Crystal & System & Theory & Remark & Result \\
\hline
interstitial H in amorphous In-Ga-O with an In/Ga atomic ratio of 1/2 & avg. over sites & r2SCAN + transition-state theory & a learned potential made the glass; not checked against measurements; leaves out hops that are too fast for the theory, which lowers the mean & lg(k/s⁻¹) of the lowest-barrier H⁺ hop to a different O at 250 °C, charge state +1 6.3; lg(k/s⁻¹) of the lowest-barrier H⁺ hop to a different O at 400 °C, charge state +1 7.8 \\
H_O (one H on an O site) in amorphous Al-Sn-Zn oxide with Al:Sn:Zn = 1:2:4 & avg. over sites & HSE06 + transition-state theory with r2SCAN prefactors & a learned potential made the glass; not checked against measurements & log10 of the hop rate (s⁻¹) for the lowest-barrier H jump between metal atoms, charge state +1, 100 °C -9.0; log10 of the hop rate (s⁻¹) for the lowest-barrier H jump between metal atoms, charge state +1, 250 °C -2.7; log10 of the hop rate (s⁻¹) for the lowest-barrier H jump between metal atoms, charge state +1, 400 °C 0.8 \\
interstitial O in amorphous In-Ga oxide (In:Ga = 3:1) & mean over sites & DD-PBE0 + transition-state theory with r2SCAN prefactors & a learned potential made the glass; not checked against measurements; it may sooner change its charge at some sites; a lower hop is often missed; leaves out hops that are too fast for the theory, which lowers the mean & log10 of the excess oxide-ion jump frequency per second via the lowest-barrier path, q = -2, at 100 °C 1.0; log10 of the excess oxide-ion jump frequency per second via the lowest-barrier path, q = -2, at 250 °C 4.5; log10 of the excess oxide-ion jump frequency per second via the lowest-barrier path, q = -2, at 400 °C 6.4 \\
H_O (one H on an O site) in amorphous In-Al-Zn oxide with In:Al:Zn = 3:1:2 & avg. over sites & HSE06 + transition-state theory with r2SCAN prefactors & a learned potential made the glass; not checked against measurements; in r2SCAN it would probably ionise first at some sites & log10 hopping rate [s⁻¹], metal-bound H to OH, lowest-E$_a$ hop, charge state +1, 100 °C 0.8; log10 hopping rate [s⁻¹], metal-bound H to OH, lowest-E$_a$ hop, charge state +1, 250 °C 4.2; log10 hopping rate [s⁻¹], metal-bound H to OH, lowest-E$_a$ hop, charge state +1, 400 °C 6.2 \\
a-In-Ga-Zn-O (In:Ga:Zn = 5:1:3) containing an Cl_i defect & avg. over sites & HSE06 + transition-state theory with r2SCAN prefactors & a learned potential made the glass; not checked against measurements; a lower hop is often missed; one hop doesn't show how mobile it is & log₁₀(k/s⁻¹) for the lowest-barrier Cl hop to another site, q = -1, 100 °C -8.1; log₁₀(k/s⁻¹) for the lowest-barrier Cl hop to another site, q = -1, 250 °C -1.9; log₁₀(k/s⁻¹) for the lowest-barrier Cl hop to another site, q = -1, 400 °C 1.6 \\